We ran PBEsol+D3 on a (100) slab of Mg₂SnO₄ (magnesium orthostannate) [Pbam] (10.4 Å slab) and found that its VBM depth below vacuum is 6.5 eV.